Simulation summary

* LaOsGe3 (space group I4mm): PBEsol lattice parameter a 4.414 Å, cell length c 10.11 Å, ρ_calc 9.219 g/cm3, average nearest-neighbor distance 2.564 Å
* ZrNbGa4 (space group F-43m): HSE06 incompressibility 137 GPa
* delafossite CuAlO2 (space group R-3m), -2% uniaxial strain along [0001]: AM05 theoretical energy band gap 2.1 eV
* Ba2TiTaO6 (space group Fm-3m): r²SCAN intrinsic resistivity at 300 K 17 μΩ-cm
* Hf2PdAg (space group P4/mmm): rev-vdW-DF2 (remark: without LO-TO splitting) highest Γ-point phonon frequency 134 1/cm
* Ba3SrNb2O9 (space group P-3m1), [11-20] axis strained by +3%, remaining dimensions unchanged: r²SCAN strain energy 8.391 meV atom⁻¹, σ (uniaxial, tension positive) 5.523 GPa
* CdZn7S5Se3 (space group P3m1): r²SCAN V/N 21 Å^3/atom
* Ca3Lu4O9 (space group R32): PBEsol elastic stiffness constant C13 66.86 GPa, elastic stiffness constant C33 252.1 GPa, elastic stiffness constant C44 42.95 GPa, Poisson's ratio (Hill) 0.313, aggregate compressional wave velocity VP 5.425 km s⁻¹, shear sound speed (polycrystalline) 2.830 km s⁻¹
* Sr2Pd (space group Fm-3m): N12 E_form -0.2 eV atom⁻¹
* Na2TaBiO6 (space group R3), biaxial ε∥ = -0.8%, (0001) plane: r²SCAN relative change in the (0001) interplanar spacing 0.769 %
* Tl3ClBr2 (space group P-3m1): PBEsol V/N 34 Å^3/atom
* Sr2Au2CoO2S2 (space group I4/mmm): vdW-DF DOS within ~0.2 eV of EF 0.486 states/eV per atom, spin polarisation near the Fermi level -80.67 %, largest atomic spin magnetic moment 2.061 Bohr magnetons
* ZrPt2S2Se4 (space group P3m1): rVV10 (remark: without LO-TO splitting) highest Γ-point phonon frequency 299 1/cm
* Mg5SSe4 (space group Immm), uniaxial strain ∥ [010]: +2.4%: r²SCAN longest Se–X distance (X = first-shell neighbor) 2.773 Å, average lateral strain -0.521 %
* Hf2ZrTiS8 (space group Pm): PET-OMAD-S+D3(BJ) (machine-learned potential) (remark: doubtful: the cell and its end members may not have kept one structure) alloy formation enthalpy from the P2/m parent compounds HfZrS4 and HfTiS4 7.191 meV atom⁻¹
* InGaAlN3 (space group P3m1), under 2.5 GPa pressure: HSE06 theoretical smallest direct gap 2.000 eV
* BiCuOS (space group P4/nmm): r²SCAN V/N 16 Å^3/atom
* SrSn2Sb2 (space group R-3m): OFR2 (remark: doubtful: it includes the strain energy of another functional's geometry) E_form -0.4 eV atom⁻¹
* HfPt2Se6 (space group P-3m1), at 8 GPa: rVV10 lowest zone-centre optic mode frequency (negative when imaginary) 40.28 1/cm
* LiC2HO2 (space group P-1), -1.5% uniaxial strain along [100]: PBEsol (remark: without LO-TO splitting) highest Γ-point phonon frequency 3087 1/cm
* In5AlAs2Sb4 (space group P3m1), +2% (0001) biaxial strain, out-of-plane dimension fixed: r²SCAN (remark: without LO-TO splitting) highest Γ-point phonon frequency 335 1/cm
* ScTiRe4 (space group F-43m), lattice fixed to that of ScTiMn4: PBEsol DOS within ~0.2 eV of EF 0.779 states/eV per atom
* BiSbSSe2 (space group P3m1): optPBE-vdW incompressibility 28 GPa
* SnCSi6 (space group Pmm2): PET-OMat-S (machine-learned potential) incompressibility 87 GPa